Computed values

Task: estimate the HSE06 result for an I4In2Sr(1 0 0) slab (C2/m) (d_slab = 12.2 Å).
Answer: average distance from each atom to its closest neighbor 3.258 Å, z_max − z_min of the slab's atomic positions 10.62 Å and closest atom–atom distance 3.242 Å